First-principles data

4H-SiC, complex of P incorporated on the C sublattice and a N interstitial defect, ground-state configuration in each charge state by r²SCAN (remark: the pair may not be bound; not checked against measurements) -> lowest principal value of the defect elastic dipole, q = +2, Fermi energy at the valence-band maximum (expansion positive) 1.9 eV, middle principal elastic dipole moment at charge +2, Fermi level at VBM (sign convention: positive expands the crystal) 29.2 eV, P_1 in the +2 charge state for E_F = E_v (elastic dipole principal values ordered P_1 ≥ P_2 ≥ P_3, positive for dilatation of the crystal) 48.3 eV
monoclinic HfO2, Ti incorporated on the Hf sublattice, ground-state configuration in each charge state by DD-r²SCAN (remark: not checked against measurements) -> lowest eigenvalue of the elastic dipole tensor in charge state 0 (positive for lattice expansion) -10.3 eV, intermediate eigenvalue of the elastic dipole tensor in charge state 0 (positive for lattice expansion) -6.8 eV, P_1 in the 0 charge state (elastic dipole principal values ordered P_1 ≥ P_2 ≥ P_3, positive for dilatation of the crystal) -5.2 eV